First-principles data

HgPb$_2$SSe$_2$ in No. 36 by DFT (PBEsol) -> G$_{Hill}$ 18.23 GPa, Young's modulus (Voigt–Reuss–Hill average) 46.97 GPa, ν (Hill average) 0.289, longitudinal wave velocity of the polycrystalline aggregate 2.732 km/s, aggregate shear-wave velocity V$_S$ 1.489 km/s